Computed values

Calculations on In3Se(11-20) [R-3m, no. 166] (7.8 Å thick) with rev-vdW-DF2 (remark: doubtful: it includes the strain energy of another functional's geometry) yield a surface energy per unit area of 0.4 J/m².
Calculations on Ta6Nb5(100) [C2/m, no. 12] (17.6 Å thick) with r²SCAN+rVV10 (remark: doubtful: it includes the strain energy of another functional's geometry) yield a surface energy per unit area of 3.0 J/m².
Calculations on Ge6SiC(010) [Cm, no. 8] (5.6 Å thick) with HISS (remark: doubtful: it includes the strain energy of another functional's geometry) yield a surface energy per unit area of 1.1 J/m².
With optB88-vdW, we obtain for La2RuPd(110) [Fm-3m, no. 225] (7.5 Å thick) (remark: doubtful: it includes the strain energy of another functional's geometry) a surface energy per unit area of 1.1 J/m².
Calculations on the (010) surface of Fe5Ni6Cu [Cmmm] (5.3 Å film) with r²SCAN yield a surface energy per unit area of 2.5 J/m².
With r²SCAN+rVV10, we obtain for Ni8N(111) [Fm-3m, no. 225] (16.4 Å thick) a surface energy per unit area of 2.5 J/m².
Calculations on Be2HgZn3S6(100) [C2, no. 5] (16.7 Å thick) with PBEsol yield a surface energy per unit area of 0.6 J/m².
With SevenNet-l3i5+D3(BJ) (machine-learned potential), we obtain for CuTa2O6(100) [Imm2, no. 44] (5.7 Å thick) a surface energy per unit area of 0.8 J/m².
With PET-OMat-S (machine-learned potential), we obtain for IrBiP(001) [P21/c, no. 14] (8.8 Å thick) a surface energy per unit area of 1.0 J/m².
With LDA, we obtain for the (100) surface of CdHg2SeTe2 [Imm2] (6.8 Å film) (remark: doubtful: it includes the strain energy of another functional's geometry) a surface energy per unit area of 0.3 J/m².
With r²SCAN, we obtain for SrAgCu(11-20) [P-6m2, no. 187] (8.9 Å thick) a surface energy per unit area of 0.8 J/m².
With PET-OMAD-S (machine-learned potential), we obtain for the (100) surface of Ti3Ru4Al [I4/mmm] (8.6 Å film) a surface energy per unit area of 2.7 J/m².
Calculations on YTlSeTe(11-20) [P-6m2, no. 187] (4.2 Å thick) with mBEEF (remark: doubtful: it includes the strain energy of another functional's geometry) yield a surface energy per unit area of 0.3 J/m².
Calculations on the (11-20) surface of Hf2ZrTiN4 [R-3m] (4.7 Å film) with rev-vdW-DF2 (remark: doubtful: it includes the strain energy of another functional's geometry) yield a surface energy per unit area of 3.2 J/m².
Calculations on the (010) surface of RuRhPtAl3 [Amm2] (8.3 Å film) with mBEEF (remark: doubtful: it includes the strain energy of another functional's geometry) yield a surface energy per unit area of 2.2 J/m².
With LAK, we obtain for Mg3WO6(010) [P21/c, no. 14] (10.6 Å thick) (remark: doubtful: it includes the strain energy of another functional's geometry) a surface energy per unit area of 1.3 J/m².